Crystal; System; Method; Remark; Result
Si₀.₅Ge₀.₅(100)-(2×1), with one F on each dimer atom; "etch step (*Ge)GeF3 → *GeF + GeF2(g) (GeF2 leaving; once the site has reacted with 2 F2), 1.22 nm² surface cell"; ωB97M-V//r2SCAN+rVV10; "r2SCAN+rVV10 missed its lab check on barriers; one random arrangement of the alloy; other bonds change too"; "activation barrier 1.30 eV; reverse barrier (from an intermediate) 1.12 eV; overall barrier (largest rise from any state to a later one, desorption included) 1.35 eV"
(011̄2)-oriented InF₃ surface; ligand transfer F* + SnCl4 → Cl* + SnFCl3, which hands Cl to a top In atom (originally bonded to 6 F), 1.17 nm² surface cell; ωB97M-V//r2SCAN+rVV10; "r2SCAN+rVV10 missed its lab check on barriers; a higher saddle may lie on the way; a lower path may exist; the barrier may be largely the molecule's release from another site; the saddle may be that of another motion"; "activation barrier (from the adsorbed state) 0.99 eV; transition-state energy (relative to the separated reactants) -0.45 eV; reverse barrier (from an intermediate) 0.47 eV"
(101̄4)-oriented NiCl₂ surface; ligand transfer Cl* + Ga(CH3)3 → CH3* + GaCl(CH3)2, which hands CH3 to a top Ni atom (originally bonded to 5 Cl), 1.44 nm² surface cell; r2SCAN+rVV10; "this method missed its lab check on barriers; a higher saddle may lie on the way; a lower path may exist; the saddle may be that of another motion"; "activation barrier (from the adsorbed state) 1.32 eV; transition-state energy (relative to the separated reactants) 0.45 eV; reverse barrier (from the adsorbed products) 0.01 eV"
bare (001) surface of monoclinic ZrO₂; "etch step *ZrBr2 + HBr(g) → *ZrBr2-Br + H (on 1 O), where Br is shared with Zr (HBr splitting its H-Br bond; once the site has reacted with 2 HBr), 1.07 nm² surface cell"; rev-vdW-DF2//r2SCAN+rVV10; "not checked against measurements; a barrierless path may exist; the molecule first splits at other atoms; the saddle may be that of another motion; the surface is metastable, as it has a lower form"; "activation barrier (from the adsorbed state) 1.12 eV; transition-state energy (relative to the separated reactants) 0.70 eV; overall barrier (largest rise from any state to a later one) 1.12 eV"
hydroxylated α-Al₂O₃(0001), with 15.3 bridging OH per nm²; reaction O-H* + TaF5 → O-TaF4* + HF (first ligand exchange), 1.37 nm² supercell; RPBE//r2SCAN+rVV10; r2SCAN+rVV10 missed its lab check on barriers; "activation barrier (from the adsorbed state) 1.19 eV; transition-state energy (relative to the separated reactants) 0.51 eV; reverse barrier (from the adsorbed products) 1.17 eV; overall barrier (largest rise from any state to a later one, desorption included) 1.19 eV"
bare α-quartz SiO2(0001), closed by siloxane bridges; "etch step (*O)3SiF + HF(g) + NH3(g) → (*O)2SiF2 + *OH + NH3(g) (HF breaking the Si-O back bond, with NH3 as the proton's relay; once the site has reacted with 1 HF), 1.44 nm² cell"; RPBE//r2SCAN+rVV10; r2SCAN+rVV10 missed its lab check on barriers; "activation barrier (from the adsorbed state) 0.50 eV; transition-state energy (relative to the separated reactants) 0.05 eV; reverse barrier (from the adsorbed products) 0.17 eV; overall barrier (largest rise from any state to a later one, desorption included) 0.50 eV"
clean (110) face of AlSb; "reaction PH3(g) → PH2* + H* (dissociative adsorption; PH2 goes to the Al atom and H to the Sb atom) at two bonded surface atoms (bare Al and bare Sb), 1.61 nm² surface cell"; r2SCAN+rVV10; this method missed its lab check on barriers; "activation barrier (from the adsorbed state) 1.35 eV; transition-state energy (relative to the separated reactants) 0.36 eV; reverse barrier 0.55 eV"
bare bixbyite In2O3(111); etch step CH2F2(g) → CH2F (on 1 O) + F (on 2 In) (CH2F2 breaking its C-F bond), 1.78 nm² cell; HSE06-D3(BJ)//r2SCAN+rVV10; not checked against measurements; "activation barrier (from the adsorbed state) 1.97 eV; transition-state energy (relative to the separated reactants) 1.38 eV; reverse barrier 3.43 eV"